| crystal | symmetry | case | method | cleavage energy [J/m2] |
|---|---|---|---|---|
| Mg2Ga2S5 | #164 | isolated sheet, layer number N = 1 | DFT-LDA | 0.1 |